DFT results

r2SCAN ΔSCF predicts that a hydroxyl's O at interstitial H (charge -1; with two electrons trapped on metals) in reduced-density amorphous InGaZnO₄ (ρ = 4.75 g cm⁻³) (remark: a learned potential made the glass; without the cell's charged background, about 0.2 eV higher per unit of positive charge; some sites may ionize in a larger cell; some sites include a lasting rearrangement of the glass; most sites are probably less stable than at charge +1) has a core-level O 1s binding-energy shift (relative to its element's mean in the defect-free film, mean over the 6 sites where it's bonded to 1 In and 1 Zn) of 0.57 eV and a core-level O 1s binding-energy shift (relative to its element's mean in the defect-free film, mean over the 3 sites where it's bonded to 1 In and 2 Zn) of 1.62 eV.